Calculated properties

Formula; Symmetry; Case; Method; Remark; Result
HgMnTe2; Pmmm; -; PBEsol; -; magnetic moment 0.00 μB per atom
HfVO₄; I-4m2, no. 119; starting from the I-4m2 structure; PBEsol; -; calculated band gap Eg 0.00 eV
Pb₆C₅; C2/m, no. 12; -; PBE; -; calculated band gap Eg 0.00 eV
W₃MoGeSi₇; Pm, no. 6; -; PET-OMat-S (machine-learned potential); without LO-TO splitting; maximum zone-center phonon frequency (no LO-TO splitting) 415 cm-1
InGa₂PAs₂; P3m1, no. 156; -1.2% uniaxial deformation along [1-100]; PBE; -; "a 4.074 angstrom; c 10.14 angstrom; mass density 4.916 g cm⁻³; ⟨dNN⟩ 2.467 angstrom; minimum first-shell distance around P 2.391 angstrom; distance from P to its farthest first-shell neighbor 2.476 angstrom"
YAlN₂; R-3m, no. 166; -; PBE; -; θD^el 602.7 K
LaBiAl₂O₆; P4₂/mcm, no. 132; (001) plane strained biaxially by -3%; LDA; -; calculated band gap Eg 2.52 eV
BaCaFeNbO₆; F-43m, no. 216; -; MACE-MPA-0 (machine-learned potential); without LO-TO splitting; maximum zone-center phonon frequency (no LO-TO splitting) 766 cm-1